r²SCAN predicts that BaCaGaGeN (P21/m) has a magnitude of e²qQ/h at the Ca site of 2.90 MHz, a Ca NQR frequency ν_NQR (highest line) of 0.585 MHz, an electric field gradient Vzz at Ga of 16.5 ×10²¹ V/m², an asymmetry parameter of the electric field gradient at Ga of 0.46, a magnitude of e²qQ/h at the Ga site of 68.4 MHz and a Ga NQR frequency ν_NQR (highest line) of 35.4 MHz.

r2SCAN+rVV10 predicts that Rb3Na2I3Cl2 (I4/mmm) has a magnitude of e²qQ/h at the Cl site of 4.62 MHz and a Cl NQR frequency ν_NQR (highest line) of 2.31 MHz.

r²SCAN predicts that Eu(SCN)2 (C2/c) has a magnitude of e²qQ/h at the S site of 35.3 MHz and a S NQR frequency ν_NQR (highest line) of 17.7 MHz.

r2SCAN+rVV10 predicts that Cs5SbO (Immm) has a magnitude of e²qQ/h at the O site of 1.13 MHz and an O NQR frequency ν_NQR (highest line) of 0.336 MHz.

r²SCAN gives SrPtAs (P63/mmc) a magnitude of e²qQ/h at the As site of 73.0 MHz and an As NQR frequency ν_NQR (highest line) of 36.5 MHz.

r²SCAN gives Mg4BiSbN (Cmcm) a magnitude of e²qQ/h at the Sb site of 46.3 MHz, a Sb NQR frequency ν_NQR (highest line) of 13.0 MHz, an electric field gradient Vzz at N of -0.18 ×10²¹ V/m², an asymmetry parameter of the electric field gradient at N of 0.16, a magnitude of e²qQ/h at the N site of 0.090 MHz and a N NQR frequency ν_NQR (highest line) of 0.071 MHz.

r2SCAN+rVV10 gives GaSb (P42/mnm) a magnitude of e²qQ/h at the Sb site of 19.5 MHz and a Sb NQR frequency ν_NQR (highest line) of 5.85 MHz.

r²SCAN gives Sc2MgCo2 (P4/m) a magnitude of e²qQ/h at the Co site of 23.9 MHz and a Co NQR frequency ν_NQR (highest line) of 5.10 MHz.

r²SCAN gives ZrTiAgAu (P4mm) a magnitude of e²qQ/h at the Ti site of 10.4 MHz, a Ti NQR frequency ν_NQR (highest line) of 2.23 MHz, an electric field gradient Vzz at Ag of -4.97 ×10²¹ V/m² and an asymmetry parameter of the electric field gradient at Ag of 0.00.

r²SCAN gives BaAu4Al4 (I4/m) a magnitude of e²qQ/h at the Al site of 4.76 MHz and an Al NQR frequency ν_NQR (highest line) of 1.29 MHz.

r²SCAN gives MgZr2Mn (P4/mmm) a magnitude of e²qQ/h at the Zr site of 10.7 MHz, a Zr NQR frequency ν_NQR (highest line) of 3.20 MHz, an electric field gradient Vzz at Mn of -2.84 ×10²¹ V/m², an asymmetry parameter of the electric field gradient at Mn of 0.00, a magnitude of e²qQ/h at the Mn site of 22.6 MHz and a Mn NQR frequency ν_NQR (highest line) of 6.79 MHz.

r2SCAN+rVV10 predicts that Cs2TiSe3 (Cmcm) has a magnitude of e²qQ/h at the Ti site of 7.64 MHz and a Ti NQR frequency ν_NQR (highest line) of 1.55 MHz.

r²SCAN gives NaSr3BiO6 (R-3c) a magnitude of e²qQ/h at the Sr site of 33.7 MHz, a Sr NQR frequency ν_NQR (highest line) of 5.59 MHz, an electric field gradient Vzz at Bi of 0.40 ×10²¹ V/m², an asymmetry parameter of the electric field gradient at Bi of 0.00, a magnitude of e²qQ/h at the Bi site of 4.08 MHz and a Bi NQR frequency ν_NQR (highest line) of 0.680 MHz.

r²SCAN predicts that Li2InAlF6 (Imm2) has a magnitude of e²qQ/h at the In site of 78.2 MHz, an In NQR frequency ν_NQR (highest line) of 12.0 MHz, an electric field gradient Vzz at Al of 0.29 ×10²¹ V/m², an asymmetry parameter of the electric field gradient at Al of 0.25, a magnitude of e²qQ/h at the Al site of 1.04 MHz and an Al NQR frequency ν_NQR (highest line) of 0.310 MHz.

r²SCAN gives BaMg2F7 (Cmmm) a magnitude of e²qQ/h at the Mg site of 7.22 MHz and a Mg NQR frequency ν_NQR (highest line) of 1.93 MHz.

r2SCAN+rVV10 gives RbKHg2As2 (P-3m1) a magnitude of e²qQ/h at the K site of 0.546 MHz, a K NQR frequency ν_NQR (highest line) of 0.273 MHz, an electric field gradient Vzz at As of -21.5 ×10²¹ V/m², an asymmetry parameter of the electric field gradient at As of 0.00, a magnitude of e²qQ/h at the As site of 162 MHz and an As NQR frequency ν_NQR (highest line) of 80.8 MHz.

r²SCAN predicts that Li2Ba2TeO6 (R-3m) has a magnitude of e²qQ/h at the O site of 6.19 MHz and an O NQR frequency ν_NQR (highest line) of 1.86 MHz.

r²SCAN gives Ba4Ga6O12S (I-43m) a magnitude of e²qQ/h at the Ga site of 16.2 MHz, a Ga NQR frequency ν_NQR (highest line) of 8.12 MHz, an electric field gradient Vzz at O of 7.67 ×10²¹ V/m², an asymmetry parameter of the electric field gradient at O of 0.44, a magnitude of e²qQ/h at the O site of 4.75 MHz and an O NQR frequency ν_NQR (highest line) of 1.38 MHz.

r²SCAN gives LaZnAl3 (I-4m2) a magnitude of e²qQ/h at the Zn site of 11.0 MHz and a Zn NQR frequency ν_NQR (highest line) of 3.30 MHz.

r²SCAN gives NbCu3Zn2 (P4/mmm) a magnitude of e²qQ/h at the Zn site of 1.18 MHz and a Zn NQR frequency ν_NQR (highest line) of 0.355 MHz.

r2SCAN+rVV10 gives TlAgB2Cl8 (R-3) a magnitude of e²qQ/h at the B site of 0.123 MHz and a B NQR frequency ν_NQR (highest line) of 0.062 MHz.

r2SCAN+rVV10 predicts that MgGaAlTe4 (I-4) has a magnitude of e²qQ/h at the Ga site of 3.45 MHz, a Ga NQR frequency ν_NQR (highest line) of 1.73 MHz, an electric field gradient Vzz at Al of -0.122 ×10²¹ V/m², an asymmetry parameter of the electric field gradient at Al of 0.00, a magnitude of e²qQ/h at the Al site of 0.434 MHz and an Al NQR frequency ν_NQR (highest line) of 0.130 MHz.

r²SCAN gives TaCu2Zn (P4/mmm) a magnitude of e²qQ/h at the Cu site of 3.00 MHz, a Cu NQR frequency ν_NQR (highest line) of 1.50 MHz, an electric field gradient Vzz at Zn of -0.63 ×10²¹ V/m², an asymmetry parameter of the electric field gradient at Zn of 0.00, a magnitude of e²qQ/h at the Zn site of 1.85 MHz and a Zn NQR frequency ν_NQR (highest line) of 0.554 MHz.

r²SCAN gives Au8ZnIn2 (Immm) a magnitude of e²qQ/h at the In site of 116 MHz and an In NQR frequency ν_NQR (highest line) of 19.1 MHz.